r2SCAN+rVV10 predicts that the etch step *CuF + *F → CuF2(g) (the Cu is an adatom, and takes F from the terrace) on F-covered Cu(100) (8.9 F atoms per nm² on the terrace) (1.01 nm² cell) (remark: the saddle may be that of another motion) has a Cu-F separation at the saddle point (bond formed in the reaction) of 3.02 Å, a Cu-F interatomic distance at the saddle point, shorter of two bonds the reaction breaks of 2.01 Å, a r‡(Cu-F), longer of two cleaved bonds of 2.66 Å and a lower-bound estimate of the imaginary harmonic frequency at the transition state of 57 cm^-1.